Simulation summary

When Fe<sub>3</sub>Sb<sub>2</sub>O<sub>4</sub>Br<sub>4</sub> [Cmce, #64] is calculated with r2SCAN+U+rVV10 shifted to the HSE06 gap, the onset of direct absorption at 1 per μm is 3.15 eV, the calculated onset above band gap is 0.38 eV, the onset of direct absorption at 10 per μm is 3.92 eV, the direct absorption at 589 nm is 0.00 per μm and the efficiency of an ideal solar cell 0.5 μm thick by direct absorption is 4.2 %.
When MgPt6Zn5 [Immm] is calculated with r2SCAN meta-GGA, the electrons per atom (filled shells, Pt 5d) is 9.3, the band centre from the Fermi level (filled shells, Pt 5d) is -3.36 eV, the electrons per atom (filled shells, Zn 3d) is 10 and the band centre from the Fermi level (filled shells, Zn 3d) is -7.38 eV.
When NpAsS [P2<sub>1</sub>/m, #11] is calculated with r2SCAN meta-GGA, the magnetic moment is 1.32 μB per atom.
When Ca<sub>5</sub>GaBi<sub>6</sub> [C2/m, #12] is calculated with r2SCAN+rVV10, the interband ε2 (0.5 eV) is 65, the interband ε2 (0.75 eV) is 30, the interband ε2 (1 eV) is 22, the interband ε2 (1.25 eV) is 15, the interband ε2 (1.5 eV) is 12 and the interband ε2 (2 eV) is 13.
When YScCSe [P-3m1] is calculated with r2SCAN meta-GGA, the plasma frequency is 0.37 eV, the rms Fermi velocity is 2.36 ×10⁵ m/s, the resistivity times mean free path is 907 ×10⁻¹⁶ Ω m², the lowest plasma frequency is 0.30 eV, the highest plasma frequency is 0.40 eV and the resistivity times mean free path along best axis is 798 ×10⁻¹⁶ Ω m².
We ran r2SCAN meta-GGA on FeRh4Ge2 [R-3m] and found that its absorption of a small sphere in water (400 to 700 nm) is 12 μm²/μm³ and its absorption of a small sphere in water (700 to 1350 nm) is 4.4 μm²/μm³.
We ran r2SCAN meta-GGA on the 99Ru Mössbauer resonance in Ca<sub>3</sub>La<sub>2</sub>Ru<sub>2</sub> [C2/m, #12] and found that its isomer shift against Ru metal (Ru) is -0.02 mm/s, its quadrupole coupling (Ru) is -0.56 mm/s, its field gradient Vzz (Ru) is -7.24 ×10²¹ V/m² and its field gradient's asymmetry (Ru) is 0.71.
We ran HSE06 hybrid DFT on MnHfV<sub>2</sub>O<sub>6</sub> [P1, #1] and found that its calculated least direct gap is 2.52 eV and its calculated band gap with spin-orbit coupling is 2.52 eV.